DFT results

cubic yttrium(III) oxide, Ge–N complex (Ge_Y–N_O), charge -1, spin 1/2, on the Y site with 6 O at a mean 2.28 Å, about C1 symmetry, nucleus: Y with 5 O at 2.24 to 2.35 Å and 1 N at 2.30 Å, 3.64 Å from the atom with the most spin
functional: HSE06 hybrid DFT
remark: this charge is never the stable one; the isotropic part lacks core polarization
isotropic part of the ⁸⁹Y hyperfine tensor: -15.0 MHz
anisotropic ⁸⁹Y hyperfine parameter b (A∥ = a + 2b): -1.06 MHz